Calculated properties

compound & symmetry & case & method & remark & net magnetic moment [μB per atom] \\
\hline
FeNiO$_2$ (iron nickel oxide) & C2/m, No. 12 & +2% biaxial strain in the (100) plane, other dimensions held & revPBE & - & 0.00 \\
Ag$_2$Cu$_2$TeO$_6$ & C2/m, No. 12 & - & r2SCAN meta-GGA & - & 0.00 \\
CrNi3 & R-3m & - & DFT (PBE) & - & 0.28 \\
RbFeAsO4 & Pna21 & - & r2SCAN meta-GGA & - & 0.57 \\
CaAgCoAs$_2$ (calcium silver cobalt arsenide) & I$\bar{4}$m2, No. 119 & -2.25% biaxial strain in the (110) plane & DFT (PBE) & not the ground state & 0.22 \\
MnCoAs (manganese cobalt arsenide) & P4/nmm, No. 129 & - & DFT (PBE) & - & 0.98 \\
TiV2RuO6 & R3 & - & DFT (PBEsol) & - & 0.40 \\
VSnS4 & P3m1 & - & LDA (VWN) & - & 0.17 \\